DFT results

formula  space group  theory  remark  result
Al3Si2Y2  C2/m  AM05  -  density of states within about 0.2 eV of the Fermi level 0.299 states/eV per atom
FeRh3  P63/mmc  PBEsol+SOC  not the ground state  density of states within about 0.2 eV of the Fermi level 1.337 states/eV per atom; largest spin moment on one atom 2.861 μB; largest orbital moment on one atom, in size 0.068 μB
IrNiPt2Si4  Pm  BLYP  -  density of states within about 0.2 eV of the Fermi level 0.277 states/eV per atom
Cd6Zn  R-3  r2SCAN  doubtful  density of states within about 0.2 eV of the Fermi level 0.300 states/eV per atom